DFT results

We ran DFT-HSE06 on gallium- and gadolinium-codoped wurtzite AlN, with 12.5% and 12.5% of cation sites occupied, respectively (0 GPa, Al36Ga6Gd6N48 quasirandom supercell, single configuration, one polar domain) (remark: not checked against measurements) and found that its elastic constant C11 is 322 GPa, its elastic constant C12 is 133 GPa, its elastic constant C13 is 116 GPa, its elastic constant C33 is 310 GPa and its elastic constant C44 is 94 GPa.
When Cd-doped polar orthorhombic HfO2 (Pca2₁) with Cd on 9.38% of cation sites and charge-compensating vacancies on 4.69% of O sites (unstressed, one Hf29Cd3O61 special quasi-random structure, single-domain, long axis labelled 1, positive 3 along the polarization relative to the fluorite parent phase) is calculated with DFT (LDA) (remark: not checked against measurements), the elastic constant C11 is 371 GPa, the elastic constant C22 is 371 GPa, the elastic constant C33 is 367 GPa, the elastic constant C23 is 136 GPa, the elastic constant C13 is 135 GPa and the elastic constant C12 is 158 GPa.
We ran DFT-PBEsol on Sn-alloyed polar Pca2₁ HfO2 with Sn on 18.8% of cation sites (unstressed, one Hf26Sn6O64 special quasi-random structure, single-domain, long axis labelled 1, positive 3 along the polarization relative to the fluorite parent phase) (remark: not checked against measurements) and found that its elastic constant C11 is 262 GPa, its elastic constant C22 is 372 GPa, its elastic constant C33 is 356 GPa, its elastic constant C23 is 112 GPa, its elastic constant C13 is 54 GPa and its elastic constant C12 is 105 GPa.
We ran DFT-PBEsol on Pca2₁ ZrO2 with La on 6.25% and Ta on 6.25% of the cation sites (Zr28La2Ta2O64 SQS (one configuration), (001) film, in-plane strain -2% biaxial, single domain, long axis labelled 1, polarization axis labelled 3 with its sense taken from the fluorite parent) (remark: not checked against measurements) and found that its elastic constant C11 is 403 GPa, its elastic constant C22 is 377 GPa, its elastic constant C33 is 380 GPa, its elastic constant C23 is 149 GPa, its elastic constant C13 is 139 GPa and its elastic constant C12 is 186 GPa.
When GaN (wurtzite), La content 16.7% of cation sites ((0001) film, +3% biaxial strain, one Ga40La8N48 SQS, single-domain) is calculated with DFT-PBEsol (remark: not checked against measurements), the elastic constant C11 is 214 GPa, the elastic constant C12 is 87 GPa, the elastic constant C13 is 87 GPa, the elastic constant C33 is 244 GPa and the elastic constant C44 is 69 GPa.
When calcium- and hafnium-codoped wurtzite AlN, with 8.33% and 8.33% of cation sites occupied, respectively (0 GPa, Al40Ca4Hf4N48 quasirandom supercell, single configuration, one polar domain) is calculated with r2SCAN+rVV10 (remark: not checked against measurements), the elastic constant C11 is 331 GPa, the elastic constant C12 is 140 GPa, the elastic constant C13 is 118 GPa, the elastic constant C33 is 290 GPa and the elastic constant C44 is 101 GPa.
When Tm-doped polar orthorhombic Hf0.5Zr0.5O2 (Pca2₁) with Tm on 18.8% of cation sites and charge-compensating vacancies on 4.69% of O sites (unstressed, one Hf13Zr13Tm6O61 special quasi-random structure, single-domain, long axis labelled 1, positive 3 along the polarization relative to the fluorite parent phase) is calculated with DFT-PBEsol (remark: not checked against measurements; the polar phase is strongly distorted), the elastic constant C11 is 341 GPa, the elastic constant C22 is 373 GPa, the elastic constant C33 is 373 GPa, the elastic constant C23 is 133 GPa, the elastic constant C13 is 118 GPa and the elastic constant C12 is 135 GPa.
We ran r2SCAN+rVV10 on Ga0.75Sc0.25N (wurtzite), Lu content 16.7% of cation sites (0 GPa, Ga28Sc12Lu8N48 quasirandom supercell, single configuration, one polar domain) (remark: not checked against measurements) and found that its elastic constant C11 is 259 GPa, its elastic constant C12 is 141 GPa, its elastic constant C13 is 125 GPa, its elastic constant C33 is 186 GPa and its elastic constant C44 is 76 GPa.
We ran DFT (LDA) on wurtzite Al0.75Sc0.25N with zirconium substituted on 6.25% of cation sites and a compensating cation-vacancy concentration of 2.08% of cation sites ((0001) film, 0% biaxial strain, one Al32Sc12Zr3N48 SQS, single-domain) (remark: not checked against measurements) and found that its elastic constant C11 is 300 GPa, its elastic constant C12 is 161 GPa, its elastic constant C13 is 134 GPa, its elastic constant C33 is 201 GPa and its elastic constant C44 is 104 GPa.
When Ce-alloyed polar Pca2₁ ZrO2 with Ce on 6.25% of cation sites (Zr30Ce2O64 SQS (one configuration), (001) film, in-plane strain +2% biaxial, single domain, long axis labelled 1, polarization axis labelled 3 with its sense taken from the fluorite parent) is calculated with DFT (LDA) (remark: not checked against measurements), the elastic constant C11 is 302 GPa, the elastic constant C22 is 365 GPa, the elastic constant C33 is 332 GPa, the elastic constant C23 is 117 GPa, the elastic constant C13 is 97 GPa and the elastic constant C12 is 107 GPa.
When polar orthorhombic (Pca21) HfO2 with Y on 12.5% of the cation sites and compensating vacancies on 3.12% of the O sites (stress-free, one quasi-random Hf28Y4O62 cell, single domain, axis 1 the long one and 3 along the polarization as counted from fluorite) is calculated with DFT-PBEsol (remark: not checked against measurements), the elastic constant C11 is 328 GPa, the elastic constant C22 is 371 GPa, the elastic constant C33 is 375 GPa, the elastic constant C23 is 130 GPa, the elastic constant C13 is 112 GPa and the elastic constant C12 is 143 GPa.
When Ga-doped polar orthorhombic ZrO2 (Pca2₁) with Ga on 6.25% of cation sites and charge-compensating vacancies on 1.56% of O sites (Zr30Ga2O63 SQS (one configuration), (001) film, in-plane strain +1% biaxial, single domain, long axis labelled 1, polarization axis labelled 3 with its sense taken from the fluorite parent) is calculated with DFT (LDA) (remark: not checked against measurements), the elastic constant C11 is 311 GPa, the elastic constant C22 is 374 GPa, the elastic constant C33 is 372 GPa, the elastic constant C23 is 128 GPa, the elastic constant C13 is 108 GPa and the elastic constant C12 is 119 GPa.
When calcium- and tantalum-codoped wurtzite AlN, with 33.3% and 16.7% of cation sites occupied, respectively (0 GPa, Al24Ca16Ta8N48 quasirandom supercell, single configuration, one polar domain) is calculated with DFT-HSE06 (remark: not checked against measurements), the elastic constant C11 is 188 GPa, the elastic constant C12 is 97 GPa, the elastic constant C13 is 91 GPa, the elastic constant C33 is 131 GPa and the elastic constant C44 is 69 GPa.
When polar orthorhombic (Pca21) Hf0.5Zr0.5O2 ((011) film at 0% biaxial strain, one quasi-random Hf16Zr16O64 cell, single domain, axis 1 the long one and 3 along the polarization as counted from fluorite) is calculated with r2SCAN+rVV10 (remark: not checked against measurements), the elastic constant C11 is 396 GPa, the elastic constant C22 is 404 GPa, the elastic constant C33 is 391 GPa, the elastic constant C23 is 131 GPa, the elastic constant C13 is 116 GPa and the elastic constant C12 is 154 GPa.
We ran DFT (LDA) on Mg-doped polar orthorhombic HfO2 (Pca2₁) with Mg on 6.25% of cation sites and charge-compensating vacancies on 3.12% of O sites (unstressed, one Hf30Mg2O62 special quasi-random structure, single-domain, long axis labelled 1, positive 3 along the polarization relative to the fluorite parent phase) (remark: not checked against measurements) and found that its elastic constant C11 is 386 GPa, its elastic constant C22 is 394 GPa, its elastic constant C33 is 402 GPa, its elastic constant C23 is 138 GPa, its elastic constant C13 is 126 GPa and its elastic constant C12 is 158 GPa.
When wurtzite Al0.75Sc0.25N with B on 8.33% of the cation sites ((0001) film at +1% biaxial strain, one quasi-random Al32Sc12B4N48 cell, single domain) is calculated with r2SCAN+rVV10 (remark: not checked against measurements), the elastic constant C11 is 293 GPa, the elastic constant C12 is 132 GPa, the elastic constant C13 is 121 GPa, the elastic constant C33 is 221 GPa and the elastic constant C44 is 107 GPa.
We ran DFT-r2SCAN on wurtzite GaN with Ca on 8.33% of the cation sites and Ti on 8.33% of the cation sites ((0001) film at +2% biaxial strain, one quasi-random Ga40Ca4Ti4N48 cell, single domain) (remark: not checked against measurements) and found that its elastic constant C11 is 275 GPa, its elastic constant C12 is 106 GPa, its elastic constant C13 is 95 GPa, its elastic constant C33 is 272 GPa and its elastic constant C44 is 86 GPa.
We ran DFT (LDA) on wurtzite AlN with B on 4.17% of the cation sites and Lu on 4.17% of the cation sites (stress-free, one quasi-random Al44B2Lu2N48 cell, single domain) (remark: not checked against measurements) and found that its elastic constant C11 is 380 GPa, its elastic constant C12 is 145 GPa, its elastic constant C13 is 121 GPa, its elastic constant C33 is 357 GPa and its elastic constant C44 is 111 GPa.
We ran DFT-PBEsol on w-Al0.75Sc0.25N:(Ca,O) with Ca substituting 4.17% of cations and O substituting 4.17% of anions (0 GPa, Al34Sc12Ca2N46O2 quasirandom supercell, single configuration, one polar domain) (remark: not checked against measurements) and found that its elastic constant C11 is 294 GPa, its elastic constant C12 is 142 GPa, its elastic constant C13 is 124 GPa, its elastic constant C33 is 210 GPa and its elastic constant C44 is 93 GPa.
We ran DFT-HSE06 on wurtzite GaN with Mg on 25% of the cation sites and Mo on 8.33% of the cation sites (stress-free, one quasi-random Ga32Mg12Mo4N48 cell, single domain) (remark: not checked against measurements) and found that its elastic constant C11 is 268 GPa, its elastic constant C12 is 106 GPa, its elastic constant C13 is 89 GPa, its elastic constant C33 is 274 GPa and its elastic constant C44 is 76 GPa.
We ran DFT-r2SCAN on zinc- and tungsten-codoped wurtzite AlN, with 25% and 8.33% of cation sites occupied, respectively (0 GPa, Al32Zn12W4N48 quasirandom supercell, single configuration, one polar domain) (remark: not checked against measurements; the gap is narrow, which makes responses unsure) and found that its elastic constant C11 is 308 GPa, its elastic constant C12 is 120 GPa, its elastic constant C13 is 101 GPa, its elastic constant C33 is 306 GPa and its elastic constant C44 is 88 GPa.
We ran r2SCAN+rVV10 on wurtzite GaN with Zn on 16.7% of the cation sites and Ge on 16.7% of the cation sites (stress-free, one quasi-random Ga32Zn8Ge8N48 cell, single domain) (remark: not checked against measurements) and found that its elastic constant C11 is 343 GPa, its elastic constant C12 is 132 GPa, its elastic constant C13 is 97 GPa, its elastic constant C33 is 381 GPa and its elastic constant C44 is 90 GPa.
When Mg-doped polar orthorhombic HfO2 (Pca2₁) with Mg on 6.25% of cation sites and charge-compensating vacancies on 3.12% of O sites (Hf30Mg2O62 SQS (one configuration), (001) film, in-plane strain 0% biaxial, single domain, long axis labelled 1, polarization axis labelled 3 with its sense taken from the fluorite parent) is calculated with DFT (LDA) (remark: not checked against measurements), the elastic constant C11 is 382 GPa, the elastic constant C22 is 394 GPa, the elastic constant C33 is 403 GPa, the elastic constant C23 is 139 GPa, the elastic constant C13 is 125 GPa and the elastic constant C12 is 158 GPa.
When magnesium- and silicon-codoped wurtzite Al0.67Sc0.33N, with 4.17% and 4.17% of cation sites occupied, respectively (0 GPa, Al28Sc16Si2Mg2N48 quasirandom supercell, single configuration, one polar domain) is calculated with r2SCAN+rVV10 (remark: not checked against measurements), the elastic constant C11 is 305 GPa, the elastic constant C12 is 147 GPa, the elastic constant C13 is 133 GPa, the elastic constant C33 is 204 GPa and the elastic constant C44 is 99 GPa.
When ZrO2 (Pca2₁) (film orientation (111), biaxial strain -3%, domain state: single, tensor axes: 1 = long axis, 3 = P direction from the fluorite reference) is calculated with r2SCAN+rVV10 (remark: not checked against measurements), the elastic constant C11 is 445 GPa, the elastic constant C22 is 403 GPa, the elastic constant C33 is 358 GPa, the elastic constant C23 is 131 GPa, the elastic constant C13 is 141 GPa and the elastic constant C12 is 193 GPa.
When wurtzite Ga0.75Sc0.25N with Gd on 4.17% of the cation sites (stress-free, one quasi-random Ga34Sc12Gd2N48 cell, single domain) is calculated with DFT-r2SCAN (remark: not checked against measurements), the elastic constant C11 is 283 GPa, the elastic constant C12 is 136 GPa, the elastic constant C13 is 117 GPa, the elastic constant C33 is 248 GPa and the elastic constant C44 is 77 GPa.
When Sr-doped polar orthorhombic HfO2 (Pca2₁) with Sr on 3.12% of cation sites and charge-compensating vacancies on 1.56% of O sites (Hf31SrO63 SQS (one configuration), (001) film, in-plane strain 0% biaxial, single domain, long axis labelled 1, polarization axis labelled 3 with its sense taken from the fluorite parent) is calculated with DFT (LDA) (remark: not checked against measurements), the elastic constant C11 is 408 GPa, the elastic constant C22 is 391 GPa, the elastic constant C33 is 384 GPa, the elastic constant C23 is 132 GPa, the elastic constant C13 is 131 GPa and the elastic constant C12 is 163 GPa.
We ran DFT-r2SCAN on wurtzite Al0.75Sc0.25N:Mg (6.25% of cation sites) with compensating N vacancies (2.08% of N sites) (0 GPa, Al33Sc12Mg3N47 quasirandom supercell, single configuration, one polar domain) (remark: not checked against measurements) and found that its elastic constant C11 is 300 GPa, its elastic constant C12 is 140 GPa, its elastic constant C13 is 118 GPa, its elastic constant C33 is 221 GPa and its elastic constant C44 is 98 GPa.
We ran DFT-PBEsol on AlN (wurtzite), Nd content 33.3% of cation sites (0 GPa, Al32Nd16N48 quasirandom supercell, single configuration, one polar domain) (remark: not checked against measurements) and found that its elastic constant C11 is 209 GPa, its elastic constant C12 is 113 GPa, its elastic constant C13 is 108 GPa, its elastic constant C33 is 222 GPa and its elastic constant C44 is 50 GPa.
When wurtzite AlN with B on 4.17% of the cation sites ((0001) film at +3% biaxial strain, one quasi-random Al46B2N48 cell, single domain) is calculated with DFT-r2SCAN (remark: not checked against measurements), the elastic constant C11 is 353 GPa, the elastic constant C12 is 96 GPa, the elastic constant C13 is 105 GPa, the elastic constant C33 is 303 GPa and the elastic constant C44 is 133 GPa.
When zinc- and silicon-codoped wurtzite GaN, with 25% and 25% of cation sites occupied, respectively (0 GPa, Ga24Zn12Si12N48 quasirandom supercell, single configuration, one polar domain) is calculated with DFT-HSE06 (remark: not checked against measurements), the elastic constant C11 is 354 GPa, the elastic constant C12 is 130 GPa, the elastic constant C13 is 101 GPa, the elastic constant C33 is 395 GPa and the elastic constant C44 is 99 GPa.
We ran r2SCAN+rVV10 on GaN (wurtzite), In content 33.3% of cation sites ((0001) film, -2% biaxial strain, one Ga32In16N48 SQS, single-domain) (remark: not checked against measurements) and found that its elastic constant C11 is 329 GPa, its elastic constant C12 is 153 GPa, its elastic constant C13 is 109 GPa, its elastic constant C33 is 369 GPa and its elastic constant C44 is 72 GPa.